formula	case	method	remark	⁷¹Ga quadrupolar coupling constant C_Q [MHz]
InGaZnO<sub>4</sub> (amorphous, low density, 4.75 g/cm³)	Ga atom (bonded to 4 O; 3.25 Å from the defect) at an O vacancy holding one H (charge +1; as H on metal; the missing O was bonded to 2 In and 1 Ga; nearest metals Ga at 1.8 Å, In at 2.3 Å, In at 2.4 Å, Ga at 3.3 Å and Zn at 3.4 Å)	HSE06 on r2SCAN geometries	such values missed their lab check; a learned potential made the glass; the sign means little, as η is near 1	-14.9